DFT results

When an O atom (bonded to 3 Ga at 1.85 to 1.98 Å) in a-In-Ga-O (cation ratio In:Ga = 1:5) (defect-free, quenched sample 8) is calculated with LAK on r2SCAN geometries (remark: such values missed their lab check; a learned potential made the glass), the ¹⁷O quadrupole coupling constant (C_Q) is 4.96 MHz.

When cubic ZnS (F-43m) with Al/(Al+Zn) = 1.56% (4.0×10²⁰ cm⁻³) (periodic array of neutral dopants, at the undoped r2SCAN lattice, no spin-orbit coupling) is calculated with DFT (r2SCAN) (remark: not checked against measurements), the band velocity at EF normalised to the undoped value after correction for band folding by the dopant array is 1, the band-unfolding weight on the Fermi surface is 98 %, the contribution of aluminum orbitals to the band on the Fermi surface (FS) is 1.1 % and the projection of the pristine host band onto the atom the dopant replaces, at the Fermi surface is 0.7 %.